Simulation summary

1. monoclinic BaBiO3 [C2/m], Ba_Bi–Bi_Ba double antisite, charge: 0: r²SCAN E_f (close antisite pair) 1.86 eV